formula  system  theory  remark  defect-induced increase in the s-electron population of the atom's sphere
amorphous InGaZnO4 (cooled at 270 K/ps)  In atom (with a share of the trapped electrons; neighbours O at 2.05, 2.13 and 2.18 Å; nearest metal In at 2.80 Å; 4.16 Å from the defect) at an O vacancy holding one H (charge -1; as H on metal; the missing O was bonded to 2 In and 2 Ga; nearest metals Ga at 1.8 Å, Ga at 2.3 Å, In at 2.5 Å, Zn at 3.4 Å and In at 3.5 Å)  r2SCAN  a learned potential made the glass; the structure isn't a minimum in HSE06; it may ionize in a larger cell; metals trap two of the electrons, and in HSE06 such forms are almost never as stable as charge +1; includes a lasting rearrangement of the glass  0.20